DFT results

| compound | space group | case | theory | result |
|---|---|---|---|---|
| Pb2SiSe4 | P21/c | +0.75% biaxial strain in the (001) plane | GFN1-xTB (tight binding) | E_strain 0.291 meV/atom; average in-plane stress (tensile positive) 0.281 GPa |
| EuNb2O6 | P4/mmm | - | SevenNet-0 (machine-learned potential) | shear modulus (VRH average) 50.25 GPa; Young's modulus E in the Hill approximation 137.4 GPa; elastic constant C11 346.9 GPa; elastic constant C12 50.76 GPa; elastic constant C13 108.0 GPa; elastic constant C33 335.5 GPa |
| Pb2CdSe3 | P-3m1 | - | DFT (PBE) | formation energy from the elements -0.53 eV atom⁻¹ |
| ordered AlSe0.5S0.5 | - | sheet, biaxial strain ε∥ = +3% | DFT (PBEsol) | IP 5.88 eV |